First-principles data

compound & symmetry & system & method & remark & defect formation enthalpy with the Fermi energy at midgap [eV] & defect charge state q (E$_F$ at midgap) [e] \\
\hline
cubic BAs & F-43m & Cd on B's site, with the pure elements as reservoirs & r2SCAN with HSE06 band edges & not converged with the cell's size; not checked against measurements & 3.62 & -1 \\
InAl7N8 & Cm & Li on In's site, an ordered alloy, with the pure elements as reservoirs & rev-vdW-DF2 with HSE06 band edges & an unsure finite-size correction; not checked against measurements & 0.71 & -2 \\
Al$_7$BN$_8$ & #8 & Fe incorporated on the B sublattice (Fe$_{\mathrm{B}}$), atomically ordered alloy, each species in equilibrium with its pure elemental phase & rev-vdW-DF2 with HSE06 band edges & not checked against measurements & 1.40 & 0.00 \\
ordered In$_{0.5}$Al$_{0.5}$P & #115 & Bi incorporated on the P sublattice (Bi$_{\mathrm{P}}$), using elemental reference phases for the atomic chemical potentials & rev-vdW-DF2 with HSE06 band edges & not checked against measurements & 1.74 & 0.00 \\